compound & space group & case & theory & result \\
\hline
W & Pm-3n & -2.4% biaxial strain in the (110) plane & rMS-RPBEl & density of states within about 0.2 eV of the Fermi level 0.315 states/eV per atom \\
TiVP & P-62m & - & WC & density of states within about 0.2 eV of the Fermi level 1.251 states/eV per atom \\
ZrNiGeSi & Pmn2$_1$ & - & AM05 & density of states within about 0.2 eV of the Fermi level 0.276 states/eV per atom \\
ScZn$_2$Al & P4/mmm & - & DFT-PBEsol & density of states within about 0.2 eV of the Fermi level 0.607 states/eV per atom; mean Fermi velocity 5.473 10⁵ m/s; shear modulus (Hill average) 53.51 GPa; Young's modulus (Hill average) 133.5 GPa; elastic constant C11 139.3 GPa; elastic constant C12 59.81 GPa \\
AgCu$_2$SbTe$_4$ & I$\bar{4}$2m & (110) in-plane biaxial strain of -0.75% & DFT-PBEsol & density of states within about 0.2 eV of the Fermi level 0.266 states/eV per atom; energy relative to the unstrained cell 0.800 meV/atom; mean in-plane stress, positive in tension -0.616 GPa \\
Sn$_2$MoS$_2$Se$_4$ & P$\bar{3}$m1 & - & hybrid DFT (HSE06) & density of states within about 0.2 eV of the Fermi level 0.173 states/eV per atom; spin polarisation near the Fermi level 94.83 %; largest spin moment on one atom 1.916 μB \\
In$_4$NAs$_3$ & P3m1 & 1.5 GPa & DFT-PBEsol & density of states within about 0.2 eV of the Fermi level 0.100 states/eV per atom \\
Sc$_2$IrNi$_3$ & R$\bar{3}$m & - & LAK & density of states within about 0.2 eV of the Fermi level 0.900 states/eV per atom \\